First-principles data

[DFT-r2SCAN] Zr segregated at the Σ5 (210)[001] symmetric tilt grain boundary in bcc Mo, one solute per 0.89 nm² of boundary area (remark: not checked against measurements): surface segregation energy from a substitutional site in bulk Mo, solute at its most stable site on either fracture surface (negative if bound) = -1.29 eV
[HSE06 on r2SCAN+rVV10 geometries] unsupported (100) nanosheet comprising 6 cationic layers of antipolar Pbca-HfO2, top and bottom surfaces each with 1 × (3 O removed, 2 N put in their place) per 26 Å² in-plane cell, indices in the 10.0 × 5.2 × 5.0 Å basis (remark: not checked against measurements; the k-mesh can miss a band edge): χ (bulk CBM, two-surface average) = 2.32 eV